DFT results

compound	space group	system	functional	remark	result
VHf<sub>2</sub>TaSi<sub>4</sub>	Pmmm, no. 47	pressurized to 12 GPa	GGA-PBEsol	-	volume 14.5 Å^3/atom
SnSi<sub>5</sub>	P-3m1, no. 164	-	SCAN	-	volume 21.9 Å^3/atom
barium iron tantalate	P4/mmm, no. 123	P4/mmm site ordering, fraction of unlike pairs = 67%	r²SCAN	not the ground state	formation energy -2.93 eV per atom
CoNiSi2	P21	+3.6% biaxial strain in the (010) plane	r²SCAN	doubtful	energy relative to the unstrained structure 29.75 meV atom⁻¹
Mo<sub>2</sub>Ru<sub>3</sub>	P3m1, no. 156	pressurized to 4 GPa	r²SCAN	-	volume 14.2 Å^3/atom
FePd<sub>6</sub>Sb	P4/mmm, no. 123	ε<sub>biax</sub> = +3% in the (001) plane	DFT-LDA	-	DOS near E<sub>F</sub> (about ±0.2 eV) 0.839 states/eV per atom; spin polarization near the Fermi level -40.82 %; maximum site-projected spin moment 3.209 Bohr magnetons; energy relative to the unstrained structure 13.95 meV atom⁻¹; half-trace of the in-plane stress tensor (compression negative) 4.797 GPa
Mg<sub>2</sub>Ni<sub>10</sub>As<sub>3</sub>P	C2, no. 5	ε<sub>biax</sub> = +1.5% in the (010) plane	HSEsol	-	volume 12.7 Å^3/atom
Ti4CrMoPt2	P4/mmm	-	HSE	-	calculated electronic band gap 0.00 eV